First-principles data

[PBEsol] Ta₃W₄Ti (space group Pmm2, orthorhombic): average volume per atom = 16.7 A^3/atom
[PBEsol] Pt₄Ag₃ (space group I4/mmm, tetragonal): average DOS within approximately ±0.2 eV of the Fermi level = 0.993 states/eV per atom, polycrystalline shear modulus in the Voigt-Reuss-Hill approximation = 58.78 GPa, VRH Young's modulus = 160.5 GPa, c11 = 337.8 GPa, c12 = 117.8 GPa, c13 = 161.4 GPa
[r²SCAN] ZnS (space group P6₃mc, hexagonal): minimum optical phonon frequency ω_min at the Γ point (imaginary modes negative) = 20.39 cm⁻¹, mean electronic dielectric constant ε_∞ = 5.425, directionally averaged long-wavelength refractive index = 2.329, birefringence Δn (n_e − n_o) = 0.003 [lab value: ZnS (phase not stated): electronic permittivity 5; ZnS (wurtzite, P63mc): size of the birefringence 0.004 (single crystal, at 1400 nm); ZnS (β, F-43m): refractive index 2.3 (300 K)]
[PBEsol] NbRu3Co2 (space group P-6m2): incompressibility = 269 GPa
[HSE06] Ti₂V₂N₃ (space group C2/m, monoclinic): computed band gap = 0.00 eV
[HISS] InNi₂Si₂ (space group I4/mmm, tetragonal), same cell size and shape as MgNi₂Si₂: computed band gap = 0.00 eV
[GFN1-xTB (tight binding)] GeSi₅ (space group Imm2, orthorhombic), -1.5% strain applied along the [010] axis: E(ε) − E(0) = 1.911 meV/atom, axial stress under uniaxial loading (tensile positive) = -1.833 GPa
[PBEsol+DMFT] NbRhSi (space group F4̄3m, cubic): computed band gap = 0.49 eV
[HSE12s] V₃Cr₂W₇ (space group Immm, orthorhombic), (100) biaxial strain, ε = +3.6%: average volume per atom = 14.7 A^3/atom
[r²SCAN] TiIrRuAl₆ (space group P4mm, tetragonal): average DOS within approximately ±0.2 eV of the Fermi level = 0.416 states/eV per atom
[HSE06] La₂ZrTaGe₂ (space group Immm, orthorhombic): incompressibility = 58 GPa
[BLYP+D3(BJ)] Al₂SeS (space group P2/m, monoclinic): formation enthalpy = -0.99 eV per atom
[PBEsol] Ag₂Hg₂P₂Se₅S₃ (space group P1, triclinic): incompressibility = 35 GPa
[PBEsol] La₃In₂Ga (space group P3̄m1, trigonal), -0.75% strain applied along the [112̄0] axis: average DOS within approximately ±0.2 eV of the Fermi level = 0.627 states/eV per atom, E(ε) − E(0) = 0.287 meV/atom, axial stress under uniaxial loading (tensile positive) = -0.416 GPa
[BLYP] Ti₃PtCo₂ (space group P4/mmm, tetragonal) (remark: doubtful: it includes the strain energy of another functional's geometry): formation enthalpy = -0.52 eV per atom
[r2SCAN+D3(BJ)-ATM] BaBiSbO₆ (space group P312, trigonal): static k value = 10.3
[PBEsol] Fe₆AlGaSi₄ (space group I4/mmm, tetragonal): minimum optical phonon frequency ω_min at the Γ point (imaginary modes negative) = 139.1 cm⁻¹
[RPA@r2SCAN] TaB₂ (space group Pmmn, orthorhombic): formation enthalpy = -0.31 eV per atom [lab value: TaB2 (hexagonal, P6/mmm): formation enthalpy -209.2 kJ/mol, or -0.7227 eV/atom (298 K)]
[PBEsol] GaAl₂B₂N₅ (space group Cm, monoclinic), sheared by +1.8% between the [001] and [010] axes: E(ε) − E(0) = 1.574 meV/atom, σ_shear = 3.241 GPa
[PBEsol] NaBaSrO6I (space group F-43m): formation enthalpy = -1.90 eV per atom
[revPBE0] ferroelectric LiNbO₃ (space group R3c, rhombohedral), pressurized to 12 GPa: computed band gap = 6.01 eV [lab value: LiNbO3 (R3c) at ambient pressure: band gap 4.0 eV (approximate value)]
[PBEsol] NbPtGe (space group P2₁/m, monoclinic) (remark: without LO-TO splitting): maximum zone-center phonon frequency (no LO-TO splitting) = 262 cm⁻¹
[BLYP] ZrPtCu₂ (space group P4/mmm, tetragonal) (remark: doubtful): avg. Fermi velocity v_F = 2.644 10⁵ m/s
[LDA] CoAl₄ (space group R3̄m, rhombohedral): average volume per atom = 14.2 A^3/atom
[MS-B86bl] Hf₃Ga (space group Pm3̄n, cubic): average volume per atom = 19.9 A^3/atom
[LDA] Ga₂Al₃P₂Sb₃ (space group R3m, rhombohedral): average volume per atom = 24.6 A^3/atom
[PBEsol] CsNaCdO2 (space group C2/m): average volume per atom = 19.2 A^3/atom
[DD-RSH-CAM+SOC] Na₃H₃I₂ClBr₃ (space group Cm, monoclinic): computed band gap = 5.94 eV
[HSE06] K₄H₄TeSSe₂ (space group Cm, monoclinic): formation enthalpy = -0.74 eV per atom
[r²SCAN] YGaGe2 (space group P4/mmm) (remark: doubtful): avg. Fermi velocity v_F = 8.421 10⁵ m/s
[LDA] BaSr₂ZrAl₂O₉ (space group P3̄m1, trigonal): average DOS within approximately ±0.4 eV of the Fermi level = 0.632 states/eV per atom
[SevenNet-l3i5 (machine-learned potential)] SrYAlGa3 (space group R3m): transverse wave speed c_T in a polycrystalline solid = 1.966 km s⁻¹, Debye temperature Θ_D from the average sound velocity = 236.3 K